DFT results

* oxygen-doped 2H-MoSe₂ (P63/mmc) at a doping level of 3.2×10²⁰ atoms/cm³ (1% Se-site substitution), ordered uncharged dopants in a bulk layered crystal, r2SCAN+rVV10-optimized lattice of the undoped material, spin-orbit effects ignored: LAK on r2SCAN+rVV10 geometries (remark: the same calculation in HSE06 missed its lab check) calculated doping-induced change in the separation of the host-like conduction and valence band edges -0.005 eV
* Be_B-doped cubic BN (F-43m) at 3.12% B-site occupancy (2.7×10^21 cm^-3), periodically repeated neutral dopants, lattice constants fixed at the undoped r2SCAN values, no SOC: TASK on r2SCAN geometries (remark: the same calculation in HSE06 missed its lab check) calculated doping-induced change in the separation of the host-like conduction and valence band edges -0.016 eV
* c-Ge (Fd-3m) containing 1.4×10²¹ Be atoms per cm³ on lattice sites (3.12 at.%), neutral dopants arranged periodically, fixed undoped r2SCAN cell, without spin-orbit interaction, Ec evaluated at L: HSE06 on r2SCAN geometries (remark: this method missed its lab check; the band edge that is followed isn't the host's outermost in this method) calculated doping-induced change in the separation of the host-like conduction and valence band edges -0.100 eV
* heavily doped CdTe (F-43m) with 3.12% substitution of Cd by Na ([Na] = 4.5×10²⁰ cm⁻³), non-SOC calculation, ordered array of charge-neutral dopants, undoped r2SCAN+rVV10 cell parameters: r²SCAN (remark: the same calculation in HSE06 missed its lab check) calculated doping-induced change in the separation of the host-like conduction and valence band edges 0.052 eV
* InGaZnO4 (R3m) with Se on 11.1% of the Ga sites (1.4×10²¹ cm⁻³), crystal with Ga and Zn in separate layers, periodic array of neutral dopants, at the undoped r2SCAN lattice, site symmetry m, no spin-orbit coupling: r²SCAN (remark: not checked against measurements; another form is close in energy, and other methods may prefer it; other states lie between the host-like edges) calculated doping-induced change in the separation of the host-like conduction and valence band edges 0.394 eV
* heavily doped ZnSe (F-43m) with 1.56% substitution of Zn by Al ([Al] = 3.4×10²⁰ cm⁻³), periodically repeated neutral dopants, lattice constants fixed at the undoped r2SCAN values, no SOC: r²SCAN (remark: the same calculation in HSE06 missed its lab check) calculated doping-induced change in the separation of the host-like conduction and valence band edges -0.012 eV
* BAs (F-43m) with C on 1.56% of the B sites (5.7×10²⁰ cm⁻³), periodic array of neutral dopants, at the undoped r2SCAN lattice, no spin-orbit coupling: TASK on r2SCAN geometries (remark: the same calculation in HSE06 missed its lab check; its carriers are neither clearly free nor bound) calculated doping-induced change in the separation of the host-like conduction and valence band edges -0.058 eV
* P6_3mc ZnO with a substitutional Mo_Zn concentration of 5.9×10²⁰ cm⁻³ (1.39% of Zn sites), periodic impurity array (q = 0), undoped r2SCAN latt. params., site sym. 3m, w/o SOC: TASK on r2SCAN geometries (remark: the same calculation in HSE06 missed its lab check) calculated doping-induced change in the separation of the host-like conduction and valence band edges -0.050 eV
* P6_3mc ZnO with a substitutional Be_Zn concentration of 5.9×10²⁰ cm⁻³ (1.39% of Zn sites), periodically repeated neutral dopants, lattice constants fixed at the undoped r2SCAN values, no SOC: r²SCAN (remark: the same calculation in HSE06 missed its lab check) calculated doping-induced change in the separation of the host-like conduction and valence band edges 0.032 eV
* F_O-doped cubic SrTiO₃ (Pm-3m) at 2.08% O-site occupancy (1.0×10^21 cm^-3), periodically repeated neutral dopants, lattice constants fixed at the undoped r2SCAN values, no SOC: LAK on r2SCAN geometries (remark: the same calculation in HSE06 missed its lab check; forms that distort the whole host were lower) calculated doping-induced change in the separation of the host-like conduction and valence band edges 0.135 eV
* heavily V-doped ZnO (P6₃mc) at a doping level of 5.9×10²⁰ cm⁻³ (1.39% of Zn replaced), periodically repeated neutral dopants, lattice constants fixed at the undoped r2SCAN values, no SOC: LAK on r2SCAN geometries (remark: the same calculation in HSE06 missed its lab check) calculated doping-induced change in the separation of the host-like conduction and valence band edges 0.030 eV
* heavily doped InP (F-43m) with 1.56% substitution of P by Sb ([Sb] = 3.1×10²⁰ cm⁻³), non-SOC calculation, ordered array of charge-neutral dopants, undoped r2SCAN+rVV10 cell parameters: LAK on r2SCAN geometries (remark: the same calculation in HSE06 missed its lab check) calculated doping-induced change in the separation of the host-like conduction and valence band edges -0.034 eV
* ZnO (P63mc) with Ti on 1.39% of the Zn sites (5.9×10²⁰ cm⁻³), periodic array of neutral dopants, at the undoped r2SCAN lattice, no spin-orbit coupling: LAK on r2SCAN geometries (remark: the same calculation in HSE06 missed its lab check) calculated doping-induced change in the separation of the host-like conduction and valence band edges -0.002 eV
* GaP (F-43m) with Ge on 3.12% of the P sites (7.7×10²⁰ cm⁻³), periodic array of neutral dopants, at the undoped r2SCAN lattice, no spin-orbit coupling: r²SCAN (remark: the same calculation in HSE06 missed its lab check) calculated doping-induced change in the separation of the host-like conduction and valence band edges -0.148 eV
* arsenic-doped 2H-MoTe₂ (P63/mmc) at a doping level of 4.1×10²⁰ atoms/cm³ (1.56% Te-site substitution), ordered uncharged dopants in a bulk layered crystal, r2SCAN+rVV10-optimized lattice of the undoped material, spin-orbit effects ignored: LAK on r2SCAN+rVV10 geometries (remark: the same calculation in HSE06 missed its lab check) calculated doping-induced change in the separation of the host-like conduction and valence band edges -0.063 eV
* R3m phase of InGaZnO₄ with boron impurities occupying 6.25% of the indium lattice sites (7.7×10²⁰ per cm³), separate Ga and Zn layers, neutral dopants (periodic supercell), pristine r2SCAN lattice, site symmetry 3m, spin-orbit coupling excluded: LAK on r2SCAN geometries (remark: the same calculation in HSE06 missed its lab check; another form is close in energy, and other methods may prefer it) calculated doping-induced change in the separation of the host-like conduction and valence band edges -0.035 eV
* Sn-substituted diamond (Fd-3m, Sn/(Sn+C) = 0.781%, Sn content 1.4×10²¹ cm⁻³), periodically repeated neutral dopants, lattice constants fixed at the undoped r2SCAN values, no SOC: r²SCAN (remark: the same calculation in HSE06 missed its lab check) calculated doping-induced change in the separation of the host-like conduction and valence band edges -0.426 eV
* MgZnO2 (Pmc21) with Ce on 6.25% of the Mg sites (1.3×10²¹ cm⁻³), ordered alloy, periodic array of neutral dopants, at the undoped r2SCAN lattice, no spin-orbit coupling: r²SCAN (remark: the same calculation in HSE06 missed its lab check; dopant states pin the Fermi level, so the carrier count is an estimate) calculated doping-induced change in the separation of the host-like conduction and valence band edges 0.023 eV
* P63mc phase of ZnO incorporating 1.2×10²¹ Ce atoms per cm³ in place of 2.78% of its Zn atoms, neutral dopant array, unrelaxed cell (undoped r2SCAN lattice), site symmetry m, SOC off: HSE06 on r2SCAN geometries (remark: this method missed its lab check; another form is close in energy, and other methods may prefer it) calculated doping-induced change in the separation of the host-like conduction and valence band edges -0.007 eV
* c-Si (Fd-3m) containing 1.5×10²¹ Be atoms per cm³ on lattice sites (3.12 at.%), periodically repeated neutral dopants, lattice constants fixed at the undoped r2SCAN values, no SOC: r²SCAN (remark: the same calculation in HSE06 missed its lab check) calculated doping-induced change in the separation of the host-like conduction and valence band edges -0.142 eV
* sulfur-doped 2H-MoTe₂ (P63/mmc) at a doping level of 2.6×10²⁰ atoms/cm³ (1% Te-site substitution), ordered uncharged dopants in a bulk layered crystal, r2SCAN+rVV10-optimized lattice of the undoped material, spin-orbit effects ignored: LAK on r2SCAN+rVV10 geometries (remark: the same calculation in HSE06 missed its lab check) calculated doping-induced change in the separation of the host-like conduction and valence band edges -0.003 eV
* InGaZnO₄ in the R3m structure with 2.78% S occupancy of the O positions (dopant density 1.4×10²¹ cm⁻³), separate Ga and Zn layers, neutral dopants (periodic supercell), site neighbored by 1 Ga and 3 Zn, pristine r2SCAN lattice, site symmetry Cs, spin-orbit coupling excluded: LAK on r2SCAN geometries (remark: the same calculation in HSE06 missed its lab check; another form is close in energy, and other methods may prefer it) calculated doping-induced change in the separation of the host-like conduction and valence band edges -0.129 eV
* 3C polytype of SiC (F-43m) in which zinc substitutes for 1.56% of the carbon atoms (7.6×10²⁰ dopants per cm³), periodically repeated neutral dopants, lattice constants fixed at the undoped r2SCAN values, no SOC: TASK on r2SCAN geometries (remark: not checked against measurements) calculated doping-induced change in the separation of the host-like conduction and valence band edges 0.142 eV
* InP (F-43m) with Sc on 6.25% of the In sites (1.2×10²¹ cm⁻³), periodic array of neutral dopants, at the undoped r2SCAN+rVV10 lattice, no spin-orbit coupling: r²SCAN (remark: the same calculation in HSE06 missed its lab check) calculated doping-induced change in the separation of the host-like conduction and valence band edges 0.291 eV
* GaN (P63mc) with Al on 2.78% of the Ga sites (1.2×10²¹ cm⁻³), periodic array of neutral dopants, at the undoped r2SCAN lattice, no spin-orbit coupling: HSE06 on r2SCAN geometries (remark: this method missed its lab check) calculated doping-induced change in the separation of the host-like conduction and valence band edges 0.042 eV
* InGaZnO₄ in the R3m structure with 2.78% Br occupancy of the O positions (dopant density 1.4×10²¹ cm⁻³), separate Ga and Zn layers, neutral dopants (periodic supercell), site neighbored by 1 Ga and 3 Zn, pristine r2SCAN lattice, site symmetry Cs, spin-orbit coupling excluded: HSE06 on r2SCAN geometries (remark: this method missed its lab check) calculated doping-induced change in the separation of the host-like conduction and valence band edges -0.020 eV
* HfS₂ (P-3m1) with 5.56% of the S sites occupied by N (1.7×10²¹ cm⁻³), ordered uncharged dopants in a bulk layered crystal, r2SCAN+rVV10-optimized lattice of the undoped material, spin-orbit effects ignored: LAK on r2SCAN+rVV10 geometries (remark: the same calculation in HSE06 missed its lab check) calculated doping-induced change in the separation of the host-like conduction and valence band edges 0.261 eV
* heavily lead-doped 4H-SiC (P6_3mc) with 1.56% carbon-site substitution (7.6×10²⁰ cm⁻³), uncharged dopants in a regular array, each on a hexagonal site next to 4 silicon atoms, r2SCAN lattice as before doping, 3m symmetry at the dopant, SOC ignored: LAK on r2SCAN geometries (remark: the same calculation in HSE06 missed its lab check; another form is close in energy, and other methods may prefer it; other states lie between the host-like edges) calculated doping-induced change in the separation of the host-like conduction and valence band edges 0.087 eV
* GaAlAs2 (P-4m2) with Cd on 6.25% of the Al sites (6.8×10²⁰ cm⁻³), ordered alloy, periodic array of neutral dopants, at the undoped r2SCAN lattice, no spin-orbit coupling: LAK on r2SCAN geometries (remark: the same calculation in HSE06 missed its lab check) calculated doping-induced change in the separation of the host-like conduction and valence band edges -0.098 eV
* heavily doped BAs (F-43m) with 1.56% substitution of As by C ([C] = 5.7×10²⁰ cm⁻³), periodically repeated neutral dopants, lattice constants fixed at the undoped r2SCAN values, no SOC: LAK on r2SCAN geometries (remark: the same calculation in HSE06 missed its lab check) calculated doping-induced change in the separation of the host-like conduction and valence band edges -0.011 eV
* Lu-substituted beta-Ga₂O₃ (C2/m, Ga-site fraction 1.67%, dopant concentration 6.3×10²⁰ cm⁻³), ordered neutral dopants, site CN = 6 (O neighbors), undoped-host lattice (r2SCAN), w/o SOC: TASK on r2SCAN geometries (remark: the same calculation in HSE06 missed its lab check) calculated doping-induced change in the separation of the host-like conduction and valence band edges 0.063 eV
* GaAs (F-43m) with F on 6.25% of the As sites (1.4×10²¹ cm⁻³), ordered neutral dopants, lattice constants fixed at pristine r2SCAN values, dopant site symmetry mm2, SOC neglected: TASK on r2SCAN geometries (remark: not checked against measurements; the host is distorted throughout the cell; other states lie between the host-like edges) calculated doping-induced change in the separation of the host-like conduction and valence band edges 0.310 eV